At the r2SCAN shifted to the HSE06 gap+SOC level, BaBeTh2N4 in Cmcm shows a refractive index along the a axis at 589 nm of 2.80, a real part of the refractive index for E ∥ b at 589 nm of 2.71 and a c-axis refractive index at 589 nm of 2.65.
According to r²SCAN, Ca2Cu4GaSi3 in P-4m2 has a lightness (L*) of 80, a CIELAB a* (+ red, − green) of -4, a yellowness (b*) of 16 and a CIELAB chroma of 17.
According to r²SCAN, Zn2Ni7Ca3 in R-3m has a formation energy of -0.20 eV/atom.
According to r2SCAN+rVV10, UCr2Li3Te6 in C2/m has a mean atomic volume of 25.2 A^3/atom.
According to r²SCAN, Ti2Se3 in R-3c has a free-carrier plasma frequency of 0.67 eV, a Fermi velocity vF (rms) of 1.56 ×10⁵ m/s, a ρλ of 211 ×10⁻¹⁶ Ω m², a min. plasma freq. of 0.65 eV, a maximum Drude plasma frequency of 0.68 eV and a figure of merit ρλ along the optimal transport axis of 198 ×10⁻¹⁶ Ω m².
At the r²SCAN level, Ir3UB2 in P6/mmm shows a DOS at the Fermi level of 0.37 per eV per atom.
According to r2SCAN+U, Cr2(PO4)I in P21/c has a minimum P–O interatomic distance of 1.49 Å, a minimum Cr–O interatomic distance of 1.96 Å and a minimum Cr–I interatomic distance of 2.85 Å.
At the r2SCAN+rVV10 shifted to the HSE06 gap level, (NH4)4(CO3)(HCO3)2·H2O in Fmm2 shows a refractive index along the a axis at 589 nm of 1.45, a real part of the refractive index for E ∥ b at 589 nm of 1.57 and a c-axis refractive index at 589 nm of 1.58.
At the r2SCAN+rVV10 level, GeNTe in Cm shows a 11 component of the elastic stiffness tensor in Voigt notation of 53.4 GPa, a 12 component of the elastic stiffness tensor in Voigt notation of 12.8 GPa, a 13 component of the elastic stiffness tensor in Voigt notation of 3.3 GPa, a 22 component of the elastic stiffness tensor in Voigt notation of 52.7 GPa, a 23 component of the elastic stiffness tensor in Voigt notation of 5.0 GPa and a 33 component of the elastic stiffness tensor in Voigt notation of 10.1 GPa.
According to r2SCAN+rVV10, Y3Te2S2 in C2/m has a band center ε_3p − EF of occupied S states of -4.84 eV.
At the r2SCAN+rVV10 level, Sb3Te2S2 in C2/m shows a wavelength of the reflectance dip of 530 nm and a R at the reflectance dip of 54 %.
At the r²SCAN level, Pd9YLa2 in P4/mmm shows a spectral width of the hyperbolic regime of 0.00 eV and an average interband ε₂ between 800 and 2500 nm of 1.6.
At the r2SCAN+rVV10 level, Ga2KRbCl8 in R-3 shows a ΔE_hull of 6 meV per atom, a crystal binding energy relative to isolated atoms of 3.32 eV/atom and a density ρ of 2.62 g/cm^3.
At the r²SCAN level, Zn4SrBa3 in P4/mmm shows an imaginary dielectric function ε2 (interband only) at 3 eV of 3.2 and an imaginary dielectric function ε2 (interband only) at 5 eV of 3.0.
At the r2SCAN+rVV10 level, UTl2KCl8 in P2/m shows a magnetization M of 0.08 μB per atom.
According to HSE06, PdMnTe3 in Pm has a calculated energy band gap of 0.00 eV.
According to r²SCAN, Ru5Si3 in P63/mcm has an ε′(633 nm) of 2.6 and an imaginary part of the dielectric constant at a wavelength of 633 nm of 23.
According to r²SCAN, Au2Pd2Fe in I4/mmm has a d(log moment)/d(log volume) of 0.23 and a bulk modulus B of 164 GPa.
At the r2SCAN+rVV10 level, Bi3TiBa3 in Cmce shows a Ti spin moment magnitude (with SOC) of 1.01 μB and a total spin mag. moment incl. SO coupling of 1.06 μB per formula unit.
According to r²SCAN, LiK2OCl in P4/mmm has a conduction-band effective mass of 0.48 m_e.
At the r2SCAN+rVV10 level, CH5ClN6 in P21/c shows a formation energy of -0.09 eV/atom.
According to HSE06, C6H5N3O3 in P21/c has a calculated smallest direct band-gap energy Eg,dir of 3.81 eV and a calculated band-gap energy (incl. SOC) of 3.81 eV.
According to r²SCAN, ReMgLi4O6 in C2 has a minimum Re–O interatomic distance of 1.87 Å, a minimum Li–O interatomic distance of 2.03 Å and a minimum Mg–O interatomic distance of 2.04 Å.
At the r²SCAN level, UFeH6 in C2/m shows a U spin moment magnitude (with SOC) of 1.65 μB and a total spin mag. moment incl. SO coupling of 1.91 μB per formula unit.
According to r2SCAN+rVV10, YNaTeSe in R3m has a minimum Y–Se interatomic distance of 2.89 Å, a minimum Na–Se interatomic distance of 3.05 Å and a minimum Y–Te interatomic distance of 3.06 Å.
At the r2SCAN+U level, Fe4Ba4O11 in P1 shows a magnetization M of 0.00 μB per atom.
At the r²SCAN level, La2GaSi in Amm2 shows a zz component of the Ga electric-field-gradient tensor in its principal axis system of 4.35 ×10²¹ V/m², a (Vxx − Vyy)/Vzz at the Ga site of 0.98, a size of the Ga NMR quadrupolar coupling CQ of 18.0 MHz, a max. NQR freq. (Ga) of 10.3 MHz, a zz component of the Si electric-field-gradient tensor in its principal axis system of -2.14 ×10²¹ V/m² and a (Vxx − Vyy)/Vzz at the Si site of 0.80.
At the r2SCAN+U level, MgMo2O10P2 in P-1 shows a linear pressure coefficient of Eg of -6.7 meV/GPa, a calculated band gap volume deformation potential of 0.72 eV, a calculated dE_g^dir/d ln V of 0.66 eV, a d(log moment)/d(log volume) of 0.17 and a bulk modulus B of 107 GPa.
At the r2SCAN+rVV10 level, TcCsH2Br8 in P-1 shows an occupation n_4p per Br atom of 5.3 and a band center ε_4p − E_VBM of occupied Br states of -1.92 eV.
At the r²SCAN level, Au3Ti2Zr3 in P63/mcm shows a G of 48.7 GPa, a Young's modulus E of 131 GPa, a Poisson's ratio ν of 0.34, a density ρ of 10.3 g/cm^3, a bulk modulus B of 138 GPa and an A^U of 0.09.
According to r²SCAN, Eu5Si3 in I4/mcm has a magnetisation μ0M of 1.82 T and a degree of spin polarisation at the Fermi energy of 86 %.
At the r2SCAN+U level, PdNiMgO4 in Imma shows a ΔE_hull of 10 meV per atom and a density ρ of 5.52 g/cm^3.